Simulation summary

* TiW3 (P4/mmm): PBEsol + SOC phonon energy below which half of the resistivity at 77 K lies 18 meV